Task: estimate the r2SCAN+rVV10 result for perovskite CaTiO3 with 4 K on the Ca site and 4 Nb on the Ti site in 8 formula units (one quasi-random cell, stress-free, space group P1, pseudocubic axes a ≤ b ≤ c) (remark: not checked against measurements; the perovskite cell's tilts and polarity may come from its cation order).
Answer: largest deviation of α, β or γ from 90° 0.2 °

Task: estimate the PBEsol result for perovskite-type CaTiO3 in which barium replaces 4 of the calcium atoms and zirconium replaces 4 of the titanium atoms in 8 formula units (one quasi-random cell, stress-free, space group P1, pseudocubic axes a ≤ b ≤ c) (remark: not checked against measurements; the perovskite cell's tilts and polarity may come from its cation order).
Answer: largest deviation of α, β or γ from 90° 0.1 °